Calculated properties

SiH$_{3}$(NiPr$_{2}$)/fluorinated m-ZrO$_{2}$($\bar{1}$11) (18.0 F nm⁻²), adsorbed without dissociation, 0.75/nm² | r²SCAN+rVV10 (remark: the surface is metastable, as it has a lower form; a bond of the surface opens) | slab deformation energy: 0.27 eV | energy cost of distorting the adsorbate from its free geometry to its adsorbed geometry: 0.11 eV | interaction energy of the deformed adsorbate and surface: -1.26 eV | nonlocal correlation contribution to the adsorption energy (dispersion): -0.45 eV